Heusler ScCu2In was studied in PBEsol, where its bulk modulus equals 112 GPa.
Within r²SCAN+rVV10, rhombohedral Hg4ZnS5 in R3m, #160 is found to have a magnetization M of 0.00 μ_B/atom.
Within r²SCAN, for the best-conducting or the mean polarisation, tetragonal PrPdGa3 in I-4m2, #119 (remark: above a zero of ε1 at 1.54 eV that is too damped to count) is found to have an Epl of the lowest plasmon mode (best-conducting or average polarization) of 13.72 eV.
Sc2UO6 in P42/mnm was studied in HSE06, where its volume equals 12.8 Å³/atom.